Simulation summary

orthorhombic PdYC₂ in Amm2, no. 38, no spin
functional: r2SCAN
density: 6.63 g/cm3
E_coh per atom: 6.13 eV per atom
N(E_F): 0.28 per eV per atom